Computed values

With HSE06+D3(BJ), we obtain for a V_S–2H complex near the a-HfO2/monolayer MoS2 interface (1.5 Å from interface 1 in monolayer MoS2) (remark: one site in one model; the passivant doesn't stay bonded at the defect; its depth differs with its charge; this method missed its lab check) an isotropic HFCC (95Mo) of the atom with the largest spin population, charge state +3 of -24.3 MHz.